Task: estimate the GGA-PBEsol result for Al2Be2NP5Si2 in P1 (remark: doubtful: differences from other cells or methods may come from unequal k-meshes, smearings or other settings).
Answer: ε∞ (isotropic average) 9.999

Q: What does GGA-PBEsol give for KScSe2 in R3m?
A: The ε∞ (isotropic average) is 6.714 and the direction-averaged n(0) is 2.591.